| Compound | Space group | Method | Result |
|---|---|---|---|
| Sn4Mg7Ba3 | C2/m | r²SCAN | partial DOS of Ba 5d states at EF per eV and Ba atom 0.45; partial DOS of Sn 5s states at EF per eV and Sn atom 0.024; partial DOS of Sn 5p states at EF per eV and Sn atom 0.40 |
| CuMg2Y2 | Ibam | r²SCAN | partial DOS of Y 4d states at EF per eV and Y atom 1.26; partial DOS of Cu 3d states at EF per eV and Cu atom 0.059 |